* Sc-Ir-Cu-Zn compound Sc₄IrCu₂Zn [R3̄m]: r2SCAN density of states within about 0.2 eV of the Fermi energy 0.635 states/eV per atom
* Mn-Pt-Cu compound MnPt₃Cu [Cmcm], (010) face, 9.2 Å thick film: r²SCAN+rVV10 (remark: not the ground state) density of states within about 0.2 eV of the Fermi energy 0.885 states/eV per atom, spin polarization near the Fermi level 24.20 %, largest atomic spin magnetic moment 3.998 μB
* yttrium ruthenium fluoride (Y₂RuF₂) [I4/mmm]: PBEsol density of states within about 0.2 eV of the Fermi energy 0.216 states/eV per atom
* titanium tantalum telluride (TiTa₂Te₄) [C2/m], (110) face, 6.9 Å thick film: PBEsol density of states within about 0.2 eV of the Fermi energy 0.677 states/eV per atom, spin polarization near the Fermi level 14.82 %, largest atomic spin magnetic moment 0.720 μB
* MgCo5Ga4 [P4/mmm], (110) surface, 8.1 Å film: HISS density of states within about 0.2 eV of the Fermi energy 0.197 states/eV per atom, spin polarization near the Fermi level 8.63 %
* Cr-Cu compound CrCu₈ [I4/mmm]: HSE06 density of states within about 0.2 eV of the Fermi energy 0.223 states/eV per atom, spin polarization near the Fermi level -16.54 %, largest atomic spin magnetic moment 3.820 μB
* Eu-Ga compound EuGa [C2/m]: PBEsol density of states within about 0.2 eV of the Fermi energy 1.280 states/eV per atom, spin polarization near the Fermi level 59.60 %, polycrystalline shear modulus in the Voigt-Reuss-Hill approximation 20.87 GPa, VRH Young's modulus 53.88 GPa, largest atomic spin magnetic moment 6.819 μB, ν_VRH 0.290
* 1T'-tungsten ditelluride [P2₁/m], 2D form, 3-layer slab: optB88-vdW density of states within about 0.2 eV of the Fermi energy 0.183 states/eV per atom
* V-Ir compound V₃Ir [Fm3̄m], (110) face, 4.2 Å thick film: PBEsol density of states within about 0.2 eV of the Fermi energy 1.058 states/eV per atom
* Sc-Cu-Zn compound Sc₂Cu₂Zn₃ [C2/m], (100) face, 8.3 Å thick film: HSE06 density of states within about 0.2 eV of the Fermi energy 0.492 states/eV per atom
* IrCoAl2, (110) film, about 10 Å thick, with Ge for the outermost Al: PBEsol density of states within about 0.2 eV of the Fermi energy 0.401 states/eV per atom
* Hf-Zn-In compound Hf₂ZnIn [P4/mmm], (110) face, 6.4 Å thick film: LDA density of states within about 0.2 eV of the Fermi energy 1.077 states/eV per atom
* Ti-Sn compound Ti₃Sn [I4/mmm], (100) face, 8.0 Å thick film: optPBE-vdW density of states within about 0.2 eV of the Fermi energy 1.253 states/eV per atom
* hafnium diantimonide [Pnnm], (010) face, 3.7 Å thick film: SG4 density of states within about 0.2 eV of the Fermi energy 0.896 states/eV per atom
* CaRh2Si2 [I4/mmm]: HSE06 density of states within about 0.2 eV of the Fermi energy 0.231 states/eV per atom
* Ti-Mo-Ru compound Ti₃MoRu₂ [P4/mmm], (101) face, 11.6 Å thick film: LDA density of states within about 0.2 eV of the Fermi energy 0.702 states/eV per atom
* niobium selenide (NbSe₅) [Cmcm], 2D form, 2-layer slab: BEEF-vdW density of states within about 0.2 eV of the Fermi energy 0.324 states/eV per atom
* Ca-Sc-Cu compound Ca₂ScCu₉ [C2/m], (100) face, 8.2 Å thick film: r2SCAN density of states within about 0.2 eV of the Fermi energy 0.478 states/eV per atom
* Ti-V compound Ti₃V [Cmcm]: SCAN+rVV10 density of states within about 0.2 eV of the Fermi energy 1.133 states/eV per atom
* Ba2GaSe [Cmcm], (001) surface, 9.0 Å film: vdW-DF-C09 density of states within about 0.2 eV of the Fermi energy 0.373 states/eV per atom
* Ba-La-Bi compound BaLaBi [I4/mmm], (100) face, 9.9 Å thick film: HSE06 density of states within about 0.2 eV of the Fermi energy 0.921 states/eV per atom
* MgHfZrZn [P4mm], (110) surface, 10.9 Å film: EV93 density of states within about 0.2 eV of the Fermi energy 0.927 states/eV per atom
* Ru-Rh-Co-Al compound RuRhCoAl₃ [P3m1], (112̄0) face, 4.1 Å thick film: r²SCAN+rVV10 density of states within about 0.2 eV of the Fermi energy 0.601 states/eV per atom, spin polarization near the Fermi level -15.66 %, largest atomic spin magnetic moment 1.877 μB
* Sr-Mg-Pt-Ga compound SrMgPtGa₂ [Imm2], (100) face, 6.5 Å thick film: HSE06 density of states within about 0.2 eV of the Fermi energy 0.488 states/eV per atom
* Sr-Au-Zn-Sn compound SrAuZn₂Sn [I4mm], (100) face, 4.4 Å thick film: r2SCAN density of states within about 0.2 eV of the Fermi energy 0.333 states/eV per atom
* hexagonal vanadium disilicide: rev-vdW-DF2 density of states within about 0.2 eV of the Fermi energy 0.581 states/eV per atom
* Sc2HfIn3 [P4/mmm], (110) surface, 4.5 Å film: HSE12s density of states within about 0.2 eV of the Fermi energy 0.890 states/eV per atom
* Sc₃SiSe₂ [C2/c], (010) face, 11.4 Å thick film: HSE06 density of states within about 0.2 eV of the Fermi energy 0.441 states/eV per atom
* Nb-Ru compound Nb₆Ru₇ [R3̄m], (101̄1) face, 13.1 Å thick film: r2SCAN density of states within about 0.2 eV of the Fermi energy 0.939 states/eV per atom
* AgCuSb [I4/mmm], (100) surface, 4.2 Å film: r2SCAN density of states within about 0.2 eV of the Fermi energy 0.365 states/eV per atom
* Mg-Zr-Pd compound MgZrPd₂ [P4/mmm], (110) face, 9.1 Å thick film: mBEEF density of states within about 0.2 eV of the Fermi energy 0.564 states/eV per atom
* Ta-W-Mo compound TaWMo₄ [Cmmm], (100) face, 4.5 Å thick film: MS-PBEl density of states within about 0.2 eV of the Fermi energy 1.054 states/eV per atom